DFT results

DD-RSH-CAM predicts that Zn on Ti's site in rhombohedral BaTiO3 (space group R3m) has a shortest Zn–O bond length, q = -2 of 2.11 Å and a distance of the Zn atom from the lattice site, charge -2 of 0.07 Å.